Computed values

We ran hybrid DFT (HSE06) on a cerium dopant on a titanium site (Ce_Ti) in tetragonal barium titanate (space group P4mm, no. 99) (with the pure elements as reservoirs) (remark: the perfect host is probably unstable at 0 K; a hybrid suits this metal reservoir poorly; not checked against measurements) and found that its formation energy (EF = Eg/2) is 0.00 eV, its ground-state defect charge for EF − EV = Eg/2 is 0.00 e and its defect formation energy of the 0 charge state for EF at the valence band edge is 0.00 eV.
When a ruthenium dopant on a magnesium site (Ru_Mg) in cubic Zn₃MgSe₄ (space group P-43m, no. 215) (an ordered alloy, with the pure elements as reservoirs) is calculated with r2SCAN with HSE06 band edges (remark: not checked against measurements), the formation energy (EF = Eg/2) is 4.47 eV and the ground-state defect charge for EF − EV = Eg/2 is 0.00 e.
When nitrogen at an interstitial site (Nᵢ) in galena (lead sulfide) (with the pure elements as reservoirs) is calculated with rev-vdW-DF2 with HSE06 band edges (remark: a lower state may be missing; not checked against measurements), the formation energy (EF = Eg/2) is 2.51 eV and the ground-state defect charge for EF − EV = Eg/2 is -1 e.
We ran rev-vdW-DF2 with HSE06 band edges on potassium at an interstitial site (Kᵢ) in monoclinic Al₇BN₈ (space group Cm, no. 8) (an ordered alloy, with the pure elements as reservoirs) (remark: a lower state may be missing; not checked against measurements) and found that its formation energy (EF = Eg/2) is 5.55 eV and its ground-state defect charge for EF − EV = Eg/2 is 1 e.
When vanadium (V, which isn't a vacancy) on As's site in α-As2Te3 (space group C2/m) (on the 4i site with 6 Te neighbours at a mean 2.87 Å, with the pure elements as reservoirs) is calculated with hybrid DFT (HSE06) (remark: a hybrid suits this metal reservoir poorly; not checked against measurements), the formation energy (EF = Eg/2) is -2.08 eV, the ground-state defect charge for EF − EV = Eg/2 is 0.00 e, the defect formation energy of the 0 charge state for EF at the valence band edge is -2.08 eV and the defect formation energy of the -1 charge state for EF at the valence band edge is -1.71 eV.
We ran r2SCAN with HSE06 band edges on Mo on Mg's site in MgZnO2 (space group Pmc21) (an ordered alloy, with the pure elements as reservoirs) (remark: an unsure finite-size correction; not checked against measurements) and found that its formation energy (EF = Eg/2) is 2.60 eV and its ground-state defect charge for EF − EV = Eg/2 is 2 e.
We ran r2SCAN with HSE06 band edges on a boron dopant on a niobium site (B_Nb) in ferroelectric lithium niobate (in the growth that favours it most, with chemical potentials relative to the elements of -4.92 eV for B and -7.57 eV for Nb) (remark: not checked against measurements) and found that its formation energy (EF = Eg/2) is 2.41 eV.
When a scandium dopant on an aluminum site (Sc_Al) in tetragonal AlInP₂ (space group P-4m2, no. 115) (with the pure elements as reservoirs) is calculated with rev-vdW-DF2 with HSE06 band edges (remark: not checked against measurements), the formation energy (EF = Eg/2) is -0.35 eV and the ground-state defect charge for EF − EV = Eg/2 is 0.00 e.
When a germanium dopant on a lead site (Ge_Pb) in rock-salt lead selenide (space group Fm-3m, no. 225) (with the pure elements as reservoirs) is calculated with r2SCAN+rVV10 with HSE06 band edges (remark: not checked against measurements), the formation energy (EF = Eg/2) is 1.24 eV and the ground-state defect charge for EF − EV = Eg/2 is 0.00 e.
When interstitial W in luzonite Ga3AlAs4 (space group P-43m) (an ordered alloy, with the pure elements as reservoirs) is calculated with rev-vdW-DF2 with HSE06 band edges (remark: a lower state may be missing; not checked against measurements), the formation energy (EF = Eg/2) is 4.76 eV and the ground-state defect charge for EF − EV = Eg/2 is 1 e.
We ran rev-vdW-DF2 with HSE06 band edges on a strontium dopant on an aluminum site (Sr_Al) in cubic Al₃InP₄ (space group P-43m, no. 215) (an ordered alloy, with the pure elements as reservoirs) (remark: not converged with the cell's size; not checked against measurements) and found that its formation energy (EF = Eg/2) is 1.44 eV and its ground-state defect charge for EF − EV = Eg/2 is -1 e.
We ran r2SCAN+rVV10 with HSE06 band edges on a silver dopant on an antimony site (Ag_Sb) in antimonselite (antimony selenide) (on the 4c site with 6 Se neighbours at a mean 2.95 Å, with the pure elements as reservoirs) (remark: a lower state may be missing; not checked against measurements) and found that its formation energy (EF = Eg/2) is 0.72 eV and its ground-state defect charge for EF − EV = Eg/2 is -2 e.
We ran hybrid DFT (HSE06) on a scandium dopant on a cadmium site (Sc_Cd) in cubic CdMg₃Te₄ (space group P-43m, no. 215) (an ordered alloy, with the pure elements as reservoirs) (remark: a hybrid suits this metal reservoir poorly; not checked against measurements) and found that its formation energy (EF = Eg/2) is -1.24 eV, its ground-state defect charge for EF − EV = Eg/2 is 1 e, its defect formation energy of the +1 charge state for EF at the valence band edge is -2.61 eV and its defect formation energy of the 0 charge state for EF at the valence band edge is -0.47 eV.
When a germanium dopant on a gallium site (Ge_Ga) in cubic Al₃GaP₄ (space group P-43m, no. 215) (an ordered alloy, with the pure elements as reservoirs) is calculated with r2SCAN with HSE06 band edges (remark: not checked against measurements), the formation energy (EF = Eg/2) is 1.03 eV and the ground-state defect charge for EF − EV = Eg/2 is 1 e.
We ran r2SCAN with HSE06 band edges on Pb on Mg's site in MgAl2O4 spinel (space group Fd-3m) (with the pure elements as reservoirs) (remark: not checked against measurements) and found that its formation energy (EF = Eg/2) is 6.71 eV and its ground-state defect charge for EF − EV = Eg/2 is 0.00 e.
We ran rev-vdW-DF2 with HSE06 band edges on a chlorine dopant on an antimony site (Cl_Sb) in tetragonal Al₂SbAs (space group P-4m2, no. 115) (an ordered alloy, with the pure elements as reservoirs) (remark: not checked against measurements) and found that its formation energy (EF = Eg/2) is -0.38 eV and its ground-state defect charge for EF − EV = Eg/2 is 0.00 e.
We ran r2SCAN+rVV10 with HSE06 band edges on P on Ga's site in GaAlSb2 (space group P-4m2) (an ordered alloy, with the pure elements as reservoirs) (remark: not checked against measurements) and found that its formation energy (EF = Eg/2) is 2.06 eV and its ground-state defect charge for EF − EV = Eg/2 is 1 e.
We ran hybrid DFT (HSE06) on interstitial Ar in rutile MgF2 (space group P42/mnm) (with the pure elements as reservoirs) (remark: a lower state may be missing; not checked against measurements) and found that its formation energy (EF = Eg/2) is 5.22 eV, its ground-state defect charge for EF − EV = Eg/2 is 0.00 e and its defect formation energy of the 0 charge state for EF at the valence band edge is 5.22 eV.
We ran r2SCAN with HSE06 band edges on a vanadium dopant on a dysprosium site in cubic dysprosium oxide (space group Ia-3, no. 206) (on the 24d site with 6 O neighbours at a mean 2.28 Å, in the growth that favours it most, with chemical potentials relative to the elements of -0.04 eV for V and -2.58 eV for Dy) (remark: the guest's 4f shell is frozen; not checked against measurements) and found that its formation energy (EF = Eg/2) is 1.07 eV.
When La on Ge's site in rutile GeO2 (space group P42/mnm) (with the pure elements as reservoirs) is calculated with rev-vdW-DF2 with HSE06 band edges (remark: not converged with the cell's size; not checked against measurements), the formation energy (EF = Eg/2) is 1.39 eV and the ground-state defect charge for EF − EV = Eg/2 is -1 e.
We ran rev-vdW-DF2 with HSE06 band edges on a cadmium dopant on an aluminum site (Cd_Al) in cubic aluminum antimonide (space group F-43m, no. 216) (with the pure elements as reservoirs) (remark: not checked against measurements) and found that its formation energy (EF = Eg/2) is 0.63 eV and its ground-state defect charge for EF − EV = Eg/2 is -1 e.
When C on Si's site in ZrSiO4 (space group I41/amd) (with the pure elements as reservoirs) is calculated with rev-vdW-DF2 with HSE06 band edges (remark: not checked against measurements), the formation energy (EF = Eg/2) is 5.72 eV and the ground-state defect charge for EF − EV = Eg/2 is 0.00 e.
When interstitial Pd in 2H-MoTe2 (space group P63/mmc) (with the pure elements as reservoirs) is calculated with r2SCAN+rVV10 with HSE06 band edges (remark: a lower state may be missing; not checked against measurements), the formation energy (EF = Eg/2) is 0.75 eV and the ground-state defect charge for EF − EV = Eg/2 is 0.00 e.
We ran hybrid DFT (HSE06) on Mo on C's site in Si2CN4 (space group Aea2) (with the pure elements as reservoirs) (remark: a hybrid suits this metal reservoir poorly; not checked against measurements) and found that its formation energy (EF = Eg/2) is 3.33 eV, its ground-state defect charge for EF − EV = Eg/2 is 0.00 e, its defect formation energy of the +2 charge state for EF at the valence band edge is -0.76 eV, its defect formation energy of the +1 charge state for EF at the valence band edge is 0.69 eV, its defect formation energy of the 0 charge state for EF at the valence band edge is 3.33 eV and its defect formation energy of the -1 charge state for EF at the valence band edge is 6.42 eV.